Computed values

crystal, system, functional, remark, result
conversion of adsorbed Ir(acac)3 into adsorbed Ir(acac)2 plus adsorbed acac on Ir(211) covered beforehand with 5.5 CH3 per nm², "1.82 nm² cell, acac: acetylacetonate", harmonic transition-state theory on RPBE//rev-vdW-DF2, "may be too fast, as any rise to the separated fragments isn't counted; the reactant is unbound in this method, so this means little", log10 of the forward rate constant in s⁻¹ (200 °C) -17.9; log10 of the forward rate constant in s⁻¹ (300 °C) -12.5; log10 of the forward rate constant in s⁻¹ (400 °C) -8.7
N2H4* → 2 NH2* on Cp-precovered Mo(321) (2.4 Cp/nm²), surface cell area 1.67 nm², harmonic transition-state theory on RPBE//rev-vdW-DF2, the layer has a lower arrangement that the search missed, log10 of the forward rate constant in s⁻¹ (200 °C) 9.5; log10 of the forward rate constant in s⁻¹ (300 °C) 10.2; log10 of the forward rate constant in s⁻¹ (400 °C) 10.7
reaction Ru(acac)2(CO)2* → Ru(acac)(CO)2* + acac* on Ru(0001) precovered with 13.2 Al per nm², "1.59 nm² cell, acac: acetylacetonate", harmonic transition-state theory on rev-vdW-DF2, "this method missed its lab check on clean surfaces' barriers; the surface itself rearranges; the search may have missed a lower arrangement of the layer; may be too fast, as any rise to the separated fragments isn't counted", log10 of the forward rate constant in s⁻¹ (200 °C) 3.5; log10 of the forward rate constant in s⁻¹ (300 °C) 5.2; log10 of the forward rate constant in s⁻¹ (400 °C) 6.3; log10 of the reaction probability per collision from the gas (300 °C) 0.0
reaction RhCp(CO)2* → RhCp(CO)* + CO* on Rh(111) precovered with 5.7 CO per nm², surface cell area 1.57 nm², harmonic transition-state theory on RPBE//rev-vdW-DF2, "may be too fast, as any rise to the separated fragments isn't counted", "log10 of the forward rate constant in s⁻¹ (200 °C) 12.6; log10 of the forward rate constant in s⁻¹ (300 °C) 12.6; log10 of the forward rate constant in s⁻¹ (400 °C) 12.6; log10 of the reaction probability per collision from the gas (300 °C, if the layer doesn't block it) 0.0"
"loss of one H atom from adsorbed COOH to the surface, forming CO2* and H*, on Al-terminated NiAl(100)", -, harmonic transition-state theory on RPBE//rev-vdW-DF2, -, "log10 of the forward rate constant in s⁻¹ (200 °C) 4.0; log10 of the forward rate constant in s⁻¹ (300 °C) 5.5; log10 of the forward rate constant in s⁻¹ (400 °C) 6.6; log10 of the backward rate constant in s⁻¹ (300 °C, per site at unit coverages) -2.4"
the reaction HCO* → CO* + H* on Al/Ru-terminated RuAl(110), -, harmonic transition-state theory on r2SCAN+rVV10//rev-vdW-DF2, the same calculation in rev-vdW-DF2 missed its lab check on barriers; the slab's lower magnetic state isn't used, "log10 of the forward rate constant in s⁻¹ (200 °C) 8.5; log10 of the forward rate constant in s⁻¹ (300 °C) 9.4; log10 of the forward rate constant in s⁻¹ (400 °C) 10.0; log10 of the backward rate constant in s⁻¹ (300 °C, per site at unit coverages) -0.7"
CH4(ads) → CH3(ads) + H(ads) on tetragonal MoSi2(110) (Mo/Si termination), -, harmonic transition-state theory on RPBE//rev-vdW-DF2, "the reactant is unbound in this method, so this means little", log10 of the forward rate constant in s⁻¹ (200 °C) 1.8; log10 of the forward rate constant in s⁻¹ (300 °C) 3.5; log10 of the forward rate constant in s⁻¹ (400 °C) 4.7
Hf(CH3O)(CH3)* dissociation into Hf(CH3O)* and CH3* on the Hf/N-terminated HfN(100) surface, -, harmonic transition-state theory on r2SCAN+rVV10//rev-vdW-DF2, the same calculation in rev-vdW-DF2 missed its lab check on barriers, "log10 of the forward rate constant in s⁻¹ (200 °C) -3.6; log10 of the forward rate constant in s⁻¹ (300 °C) -0.7; log10 of the forward rate constant in s⁻¹ (400 °C) 1.4; log10 of the backward rate constant in s⁻¹ (300 °C, per site at unit coverages) 6.3"